Simulation summary

Y3Cu2Al (P4/mmm), (110) surface, 7.3 Å film; r2SCAN+D3(BJ)-ATM; surface energy σ: 1.35 J m⁻²
Sc₂TaC₂ (No. 15); r2SCAN; electronic density of states near the Fermi level (within about 0.4 eV): 0.378 states/eV per atom; VRH shear modulus G: 113.7 GPa; Hill-averaged Young's modulus: 271.9 GPa; Poisson's ratio from the Hill-averaged bulk and shear moduli: 0.196; polycrystalline P-wave velocity: 6.683 km s⁻¹; speed of sound (shear waves, polycrystal): 4.111 km s⁻¹